First-principles data

* conversion of adsorbed H2O and adsorbed chlorine into adsorbed HCl and adsorbed OH on Ir(111): rev-vdW-DF2 (remark: this method missed its lab check) transition-state energy relative to the separately adsorbed reactants 1.48 eV
* the gas-phase dissociative electron attachment e⁻ + PH2(SMe) → PH2 + SMe⁻: ωB97M-V//ωB97X-D3(BJ) (remark: not checked against measurements) thermodynamic threshold (T = 0 K) 0.95 eV
* Mo substituting for W in amorphous Ru46W28N26, averaged over the different sites: r2SCAN (remark: not checked against measurements; a learned potential made the glass; only 2 sites gave a value) substitutional energy with respect to bulk molybdenum and bulk tungsten -0.11 eV
* amorphous In-Ga-Zn oxide (In:Ga:Zn = 10:1:1), H atom (of a hydroxyl; nearest O at 0.969 and 2.30 Å; its O has In at 2.15 Å (which has 6 O), In at 2.27 Å (5 O), In at 2.48 Å (6 O)) at interstitial H (charge -1; as a hydroxyl; nearest metals In at 2.6 Å, Ga at 2.7 Å, In at 2.7 Å, In at 2.7 Å and In at 2.8 Å): r2SCAN (remark: such values missed their lab check, which had only other elements; a learned potential made the glass; it may ionize in a larger cell; metals trap two of the electrons, and in HSE06 such forms are almost never as stable as charge +1) ²H quadrupole coupling constant C_Q 0.290 MHz, η (EFG) 0.06
* amorphous indium gallium zinc oxide with an atomic ratio of In:Ga:Zn = 1:4:1, O atom (neighbours Ga at 1.83 Å (which has 5 O), Ga at 1.86 Å (4 O), Zn at 2.06 Å (5 O)), melt-quench model no. 1, without defects: HSE06 ΔSCF on r2SCAN geometries (remark: not checked against measurements; a learned potential made the glass) core-electron binding energy shift ΔCEBE of O 1s from the O mean in the defect-free film -0.28 eV
* CH2OH adsorbed on Ru(10-11): rev-vdW-DF2 (remark: this method missed its lab check) energy of formation from CH4(g), H2O(g) and H2(g) 0.57 eV
* amorphous indium gallium zinc oxide with an atomic ratio of In:Ga:Zn = 1:1:4, Zn atom (bonded to 4 O; 3.62 Å from the defect) at an O vacancy holding one H (charge +1; as H on metal; the missing O was bonded to 4 Zn; nearest metals Zn at 2.0 Å, Zn at 2.0 Å, Zn at 2.0 Å, Zn at 3.0 Å and Zn at 3.4 Å): r2SCAN (remark: such values missed their lab check; a learned potential made the glass) ⁶⁷Zn quadrupolar coupling constant C_Q -17.8 MHz, η (EFG) 0.57
* amorphous In2O3, In atom (with a share of the trapped electrons; neighbours O at 2.24, 2.24, 2.26, 2.32 and 2.41 Å; nearest metal In at 3.04 Å; 1.75 Å from the defect) at an O vacancy (charge 0; the missing O was bonded to 3 In; nearest metals In at 1.5 Å, In at 1.8 Å, In at 3.0 Å, In at 3.6 Å and In at 3.7 Å): HSE06 on r2SCAN geometries (remark: such values missed their lab check, which had only other elements; a learned potential made the glass) ¹¹⁵In NMR quadrupolar coupling parameter C_Q 201 MHz, η (EFG) 0.65
* INT2 for Si–O cleavage by HF in the SiO2 cluster model Si(OSiH3)F2-OSiH3 in aqueous solution, 3 further explicit waters, etchant at 1 mol/L, associative path; at this point: adduct: ωB97M-V/SMD//B3LYP-D4 Wiberg bond index of the Si–O bond to the leaving group 0.44, intrinsic atomic orbital (IAO) charge on the Si center 2.03 e, net atomic charge of the leaving O from IAO population analysis -0.86 e
* face-centered cubic Rh, substitutional Cu: r2SCAN (remark: the same calculation in PBEsol missed its lab check) triply degenerate eigenvalue of the elastic dipole tensor (> 0 for dilatation of the crystal) -2.7 eV
* free-standing HfO2 slab (parent phase: polar orthorhombic Pca21, orientation: (001), cation layers: 3), polar c axis, 1 O²⁻ moved from the negative face to the positive face per 1×2 surface supercell of 52 Å²: HSE06 on r2SCAN+rVV10 geometries (remark: not checked against measurements; it may have no barrier to the lower form; only metastable; the k-mesh can miss a band edge) surface ionization energy at the positive end of the polarization 8.76 eV, E_vac − E_VBM at the negative polar surface 7.92 eV, electron affinity (EA) on the face with positive polarisation charge 4.02 eV, electron affinity E_vac − E_C on the side with negative bound polarization charge 3.17 eV, calculated E_gap (counting any surface states) 4.74 eV
* HI adsorbed on Co/Si-terminated CoSi(100): optB88-vdW//rev-vdW-DF2 (remark: the same calculation in rev-vdW-DF2 missed its lab check) E_ad (negative = bound) -0.77 eV